VNi₅ [Cmmm, #65] by DFT (PBEsol) (remark: without LO-TO splitting) → ω_max(Γ) 289 cm^-1